Computed values

- Si(100)-2×1 fully terminated by H–Si–Si–H dimers, reaction Si-H* + SiH2(NHtBu)2 → Si-NHtBu* + SiH3(NHtBu) (ligand's swap with surface hydrogen), simulation box cross-sectional area: 1.18 nm2: r2SCAN+rVV10 Si-N distance at the transition state (a bond that the reaction forms) 1.90 Å, Si-H distance at the transition state (a bond that the reaction forms) 1.70 Å, Si-H distance at the transition state (a bond that the reaction breaks) 1.94 Å, Si-N distance at the transition state (a bond that the reaction breaks) 1.97 Å
- α-cristobalite SiO2(101) with 4.9 single silanols per nm², reaction O-SiHCl2* + NH3 → O-SiCl2(NH2)* + H2 (co-reactant's ligand exchange; following O-H* + SiHCl3 → O-SiHCl2* + HCl; the grafted Si is bonded to one O of the surface), 1.63 nm² cell: r2SCAN+rVV10 Si-N distance at the transition state (a bond that the reaction forms) 1.83 Å, H-O distance at the transition state (a bond that the reaction forms) 1.46 Å, H-H distance at the transition state (a bond that the reaction forms) 0.91 Å, N-H distance at the transition state (a bond that the reaction breaks) 1.10 Å, O-H distance at the transition state (a bond that the reaction breaks) 1.33 Å, Si-H distance at the transition state (a bond that the reaction breaks) 1.89 Å